Computed values

Q: What does DFT (r2SCAN) give for orthorhombic Ti3MnB4 (Pmmm, #47)?
A: The Ti 3d PDOS at E_F (states/eV/Ti atom) is 0.35, the Mn 3d PDOS at E_F (states/eV/Mn atom) is 0.71 and the B 2p PDOS at E_F (states/eV/B atom) is 0.057.